* wurtzite AlN in P63mc, O on N's site next to Ti on Al's site, charge +1, spin 1/2, about Cs symmetry, nucleus: N with 3 Al at 1.88 to 1.89 Å and 1 Ti at 2.07 Å, 2.07 Å from the atom with the most spin: HSE isotropic ¹⁴N hfcc -3.08 MHz, ¹⁴N dipolar HFCC A$_{dip}$ (A∥ = A$_{iso}$ + 2A_dip) 1.51 MHz, C$_Q$(¹⁴N) 0.27 MHz, η 0.65, net spin within the atom's Voronoi cell 0.029 electrons, PAW-sphere s spin population of the atom -0.001 electrons
* c-BN, Be incorporated on the B sublattice neighboring Be incorporated on the B sublattice, charge -1, spin 1/2, about C2v symmetry, nucleus: N with 4 B at 1.56 to 1.58 Å, 5.11 Å from the atom with the most spin, mean of 2 alike: PBEsol on HSE06 geometries isotropic ¹⁴N hfcc 1.30 MHz, ¹⁴N dipolar HFCC A$_{dip}$ (A∥ = A$_{iso}$ + 2A_dip) 1.27 MHz, C$_Q$(¹⁴N) 0.08 MHz, net spin within the atom's Voronoi cell 0.019 electrons